According to r2SCAN ΔSCF on r2SCAN+rVV10 geometries, a surface Rh atom (bonded to 9 Rh, and to Br of the adsorbate; level with the adsorbate-free surface's top heavy atom; one of 8 alike) beside reacted SiBr4 (split into BrSi (on Rh) and 3 × Br (on Rh)) on bare Rh(111) (coverage 1.01 per nm²) (remark: its lab check passed, but had no case like this; other products may be lower) has a Rh 3d5/2 core-level binding energy relative to E<sub>F</sub> (calibrated against one experimental peak) of 306.88 eV, a ΔBE(Rh 3d5/2) vs. the substrate peak of -0.34 eV, an initial-state contribution to the substrate-referenced rhodium 3d5/2 binding-energy shift of -0.41 eV and a relaxation contribution to the Rh 3d5/2 chemical shift with respect to the substrate peak of 0.07 eV.